Simulation summary

[r2SCAN meta-GGA] La4GeTe3 in Cmmm, #65: ΔE_f = -1.7 eV per atom
[DFT (PBEsol)] manganese aluminium boride MAB phase in Cmmm, #65: ΔE_f = -0.5 eV per atom
[HSE06 hybrid DFT] Na2ZnS2 in Ibam: ΔE_f = -1.1 eV per atom
[r2SCAN meta-GGA] orthorhombic Fe3B in Pnma: ΔE_f = -0.2 eV per atom
[r2SCAN meta-GGA] Sr3Ga3TaSi2O14 in P321: ΔE_f = -2.9 eV per atom
[rev-vdW-DF2] 2H-niobium(IV) telluride: ΔE_f = -0.4 eV per atom
[r²SCANh] KHoO2 in R-3m: ΔE_f = -3.1 eV per atom
[HSE06 hybrid DFT] ZrBi6O12 in P1, #1: ΔE_f = -1.4 eV per atom
[revTPSS] CuIr3 in Pm-3m, #221: ΔE_f = 0.2 eV per atom
[r2SCAN meta-GGA] Pd3Mo in R-3m, #166: ΔE_f = 0.0 eV per atom
[r2SCAN meta-GGA] SnZrO4 in Cmmm, #65: ΔE_f = -2.8 eV per atom
[r2SCAN meta-GGA] HfCa2O4 in Pbam, #55: ΔE_f = -3.5 eV per atom
[r2SCAN meta-GGA] T2-phase Ta5GeB2: ΔE_f = -0.7 eV per atom
[r2SCAN meta-GGA] rock-salt SnTe in Fm-3m: ΔE_f = -0.3 eV per atom; vs measured: formation enthalpy = -60.7 kJ/mol (298 K)
[r2SCAN meta-GGA] Ga3Ba3Si in Imm2, #44: ΔE_f = -0.5 eV per atom
[r²SCAN+rVV10] Y2SrSe4 in Pnma, #62: ΔE_f = -2.3 eV per atom
[r2SCAN meta-GGA] Sn7Ir5 in P-4n2, #118: ΔE_f = -0.1 eV per atom
[r2SCAN meta-GGA] ScAlO3 (scandium orthoaluminate) in R3c, #161: ΔE_f = -3.5 eV per atom
[r²SCAN+U] SrNi2As2O8 in I41cd, #110: ΔE_f = -1.8 eV per atom
[r²SCAN+rVV10] Nb2Sr3O8 in R-3m, #166: ΔE_f = -3.2 eV per atom
[r²SCAN+rVV10] Zn5Te4Se in I-4, #82, spin-restricted: ΔE_f = -0.6 eV per atom
[r2SCAN meta-GGA] Sc3GaO6 in Ia-3: ΔE_f = -3.4 eV per atom
[r2SCAN meta-GGA] Sc5Si2Bi2 in Cmce, #64: ΔE_f = -0.8 eV per atom
[r2SCAN meta-GGA] Mn2PrSi2 in I4/mmm, #139: ΔE_f = -0.6 eV per atom
[r²SCAN+rVV10] Cd(SH)I in P63mc: ΔE_f = -0.5 eV per atom
[r2SCAN meta-GGA] Sn4Ga2Mn6Zr in P6/mmm, #191: ΔE_f = -0.2 eV per atom
[r2SCAN meta-GGA] BaAgInSn2 in I4mm: ΔE_f = -0.5 eV per atom
[r2SCAN meta-GGA] Zr4GeSb3 in Pm-3m, #221: ΔE_f = -0.7 eV per atom
[r²SCAN+rVV10] SnZrTe4 in Cmc21, #36: ΔE_f = -0.6 eV per atom
[r2SCAN meta-GGA] ScRe2 in Fd-3m: ΔE_f = -0.3 eV per atom
[r²SCAN+rVV10] Ag3Te2S in Cmcm, #63: ΔE_f = 0.0 eV per atom
[r2SCAN meta-GGA] Zn2Ti4O in Fd-3m, #227: ΔE_f = -1.0 eV per atom